Task: estimate the rev-vdW-DF2 result for alpha-GeSe (Pnma).
Answer: formation energy -0.25 eV atom⁻¹
Measurements on GeSe (Pnma) find a formation enthalpy of -50.3 kJ/mol (298.15 K, fluorine combustion calorimetry).